Computed values

At the r2SCAN+rVV10 level, a Hg3Te2I2(10-1) slab (C2, no. 5) shows an E_surf of 0.27 J/m².
At the r2SCAN meta-GGA level, a BeAl2GeN4(102) slab (I-42m, no. 121) shows an E_surf of 2.44 J/m².
According to r2SCAN meta-GGA, a CoSn-type PtTl(10-12) slab has an E_surf of 0.73 J/m².
According to r2SCAN meta-GGA, a CsPO3(001) slab (P-421c, no. 114) has an E_surf of 0.25 J/m².
According to r2SCAN meta-GGA, a CsSnBi(041) slab (Cmc21, no. 36) (remark: may be polar) has an E_surf of 0.31 J/m².
According to r2SCAN meta-GGA, a spinel ZnCo2O4(111) slab (non-spin-polarized) has an E_surf of 2.33 J/m².
At the r2SCAN meta-GGA level, an ErScZr2Ru4(001) slab (P4/mmm, no. 123) shows an E_surf of 2.18 J/m².
At the r2SCAN meta-GGA level, a Ni2B(211) slab (I4/mcm, no. 140) (non-spin-polarized) shows an E_surf of 2.41 J/m².
According to r2SCAN meta-GGA, a La3Ag(102) slab (P4/mmm, no. 123) has an E_surf of 0.69 J/m².
According to r2SCAN meta-GGA, a TlBaLaSi3O9(010) slab (P-1, no. 2) has an E_surf of 0.28 J/m².
According to r2SCAN meta-GGA, the (211) surface of CuAlGeSiAs4 (I-4) has an E_surf of 0.83 J/m².
At the r2SCAN+rVV10 level, a NOF3(11-23) slab (R3m, no. 160) shows an E_surf of 0.07 J/m².
According to r2SCAN meta-GGA, a Fe3Co4Ga(321) slab (Im-3m, no. 229) has an E_surf of 2.76 J/m².
At the r2SCAN meta-GGA level, a Ta6WMnFe8Sb8(100) slab (F-43m, no. 216) shows an E_surf of 2.10 J/m².
At the r2SCAN meta-GGA level, the (10-14) surface of AgBiTi2O6 (R3) shows an E_surf of 0.91 J/m².
At the r2SCAN meta-GGA level, the (11-20) surface of SrZn4Ge (P-6m2) shows an E_surf of 0.63 J/m².
According to r2SCAN meta-GGA, a DyZrSb(001) slab (I4/mmm, no. 139) has an E_surf of 0.88 J/m².
At the r2SCAN meta-GGA level, the (010) surface of CsVN2 (C2/c) shows an E_surf of 0.18 J/m².
According to r2SCAN meta-GGA, a B27 HfB(211) slab has an E_surf of 2.74 J/m².
At the r2SCAN meta-GGA level, a CuAu2NbTeSe3(001) slab (Cm, no. 8) shows an E_surf of 0.40 J/m².
At the r2SCAN+rVV10 level, the (11-20) surface of NaPrSnS3 (P3m1) shows an E_surf of 0.78 J/m².
At the r2SCAN meta-GGA level, a Nb7Bi(321) slab (Im-3m, no. 229) shows an E_surf of 2.04 J/m².
According to r2SCAN meta-GGA, the (001) surface of HfTa2Sb (P42/mmc) has an E_surf of 1.78 J/m².
According to r2SCAN meta-GGA, a HfTiO4(021) slab (P2/c, no. 13) has an E_surf of 1.39 J/m².
According to r2SCAN meta-GGA, an InGa7N8(010) slab (Cm, no. 8) has an E_surf of 2.30 J/m².
According to r2SCAN meta-GGA, a HgZnSi2As4(211) slab (I-42m, no. 121) has an E_surf of 0.51 J/m².
At the r2SCAN meta-GGA level, the (100) surface of CsRbZrTe3 (Pbcm) shows an E_surf of 0.17 J/m².
At the DFT (PBEsol) level, a Li2In3Ge3(031) slab (Imm2, no. 44) shows an E_surf of 0.69 J/m².
According to r2SCAN meta-GGA, the (11-20) surface of GaSiCN (R3m) has an E_surf of 2.52 J/m².
According to r2SCAN meta-GGA, the (001) surface of K4ZnSeS2 (P-1) has an E_surf of 0.22 J/m².
At the r2SCAN meta-GGA level, a MnFeCoNiB4(001) slab (Pmm2, no. 25) shows an E_surf of 2.35 J/m².
According to r2SCAN+rVV10, an Y2N(10-14) slab (R-3m, no. 166) has an E_surf of 1.18 J/m².